Calculated properties

[r2SCAN] rhombohedral Cu₆Si (R-3m, rhombohedral), (10-10) face: work function = 4.66 eV
[r2SCAN] monoclinic KMo₂O₅ (C2/m, monoclinic), (100) face: work function = 1.80 eV
[r2SCAN] orthorhombic ZrWMo (Imma, orthorhombic), (103) face: work function = 3.92 eV
[r2SCAN] cubic PtZn₃ (Pm-3n, cubic), (211) face: work function = 4.29 eV
[r2SCAN+rVV10] monoclinic NiTe₃ (C2/m, monoclinic), (201) face, treated as non-magnetic: work function = 4.69 eV
[r2SCAN] rhombohedral Hf₈CN₄ (R-3m, rhombohedral), (01-15) face: work function = 3.44 eV
[r2SCAN] TiSn2 (P6222), (10-10) surface: work function = 3.99 eV
[r2SCAN] orthorhombic Pd₆Hg₂Sb (Cmmm, orthorhombic), (041) face: work function = 4.72 eV
[r2SCAN] orthorhombic Ti₂Al₅Ge (Cmmm, orthorhombic), (001) face: work function = 4.10 eV
[r2SCAN] tetragonal Sc₂Fe₃Si₅ (P4/mnc, tetragonal), (001) face: work function = 4.23 eV
[PBEsol] monoclinic Ta₃W₅Mo₄ (C2/m, monoclinic), (221) face: work function = 4.72 eV
[LDA] tetragonal HfPt₅Sn (P4/mmm, tetragonal), (113) face: work function = 5.30 eV